First-principles data

We ran r²SCAN on triclinic AlGe$_2$K$_3$Li$_2$S$_8$ in P1, triclinic and found that its calculated E$_g$ is 3.39 eV.